r2SCAN predicts that Sr2Rh2Sn (Fdd2) has a reflectance at a wavelength of 450 nm of 47 %, a reflectance at a wavelength of 550 nm of 49 %, a reflectance at a wavelength of 633 nm of 51 % and a reflectance at a wavelength of 650 nm of 51 %.
r2SCAN gives orthorhombic Y3Ni4Ge4 (Immm) a reflectance at a wavelength of 450 nm of 32 %, a reflectance at a wavelength of 550 nm of 46 %, a reflectance at a wavelength of 633 nm of 52 % and a reflectance at a wavelength of 650 nm of 52 %.